According to HSE, the Cl_O defect in amorphous InGaZnO4 with a low mass density of 5.24 g cm⁻³ (at an O site originally bonded to Zn at 1.99 Å, Zn at 2.00 Å, In at 2.05 Å, In at 2.16 Å, Fermi level at the conduction band minimum, against ½Cl2 and ½O2) (remark: a learned potential made the glass; not checked against measurements; one site in one model; includes a lasting rearrangement of the glass) has a formation energy in charge state +1 of 1.33 eV.
At the ωB97M(2)//PBE0-D3(BJ) level, the gas-phase reaction Zn(OtBu)2 + H2S → Zn(OtBu)(SH) + tBuOH (remark: not checked against measurements) shows a reaction enthalpy at 298 K of -51.2 kJ mol⁻¹.
At the r2SCAN+rVV10 level, a Cl atom (in Cl3Zr; bonded to Zr; accepting an H bond from N; one of 2 alike) of the adsorbed product of the step N-H* + ZrCl4 → N-ZrCl3* + HCl on β-Si3N4(0001) (6.0 NH2/nm², 6.0 NH/nm²) (coverage 0.67 per nm²) (remark: the product may have lower forms) shows a d(Cl–Zr) of 2.54 Å, a H···acceptor distance of the hydrogen bond accepted from N of 2.31 Å and a vertical position with respect to the top non-H surface atom prior to adsorption of 2.3 Å.
According to r2SCAN ΔSCF, Zr on Hf's site next to a vacancy of O in monoclinic HfO2 (P21/c) (charge +2, on the O site with 3 Hf at 2.04 to 2.14 Å, atom: Zr with 6 O at 2.03 to 2.21 Å, part of the defect) (remark: such values missed their lab check, which had only other elements; less sure, as charge may have moved towards the hole) has a Zr 3d core-level binding energy shift relative to substitutional Zr on the Hf site in charge state 0 of 0.60 eV and a final-state component of the Zr 3d CLS (vs. Zr_Hf with q = 0) of 0.00 eV.